First-principles data

Formula	Space group	System	Functional	Remark	Result
K2TlAsBr6	No. 146	-	SevenNet-l3i5 (machine-learned potential)	-	elastic constant C44 5.65 GPa; Poisson's ratio (Hill average) 0.302; longitudinal speed of sound in a polycrystal 2.152 km/s; transverse speed of sound in a polycrystal 1.146 km/s; elastic Debye temperature 112.5 K
LaCo2SiGe	No. 107	-	mBEEF	doubtful: it includes the strain energy of another functional's geometry	energy of formation -0.63 eV per atom
TaNO	I41md	+1.5% biaxial strain in the (001) plane, other dimensions held	PET-OMAD-S (machine-learned potential)	-	energy relative to the unstrained cell 10.57 meV/atom; mean in-plane stress, positive in tension 8.248 GPa
CsTlTiCl5Br	No. 44	-	r2SCANh	-	theoretical band gap 2.90 eV